Computed values

With r2SCAN, we obtain for Ba4Ca2YAgHf8O24 (Pm) a ρ of 7.99 g cm⁻³, an E_hull (compound itself excluded from the hull) of 64 meV per atom and a cohesive energy of 6.96 eV atom⁻¹.
Calculations on Y2Bi2O7 (P2_1, No. 4) with r2SCAN yield a max. principal κ_L (300 K, BTE, r2SCAN) of 1.15 W m⁻¹ K⁻¹.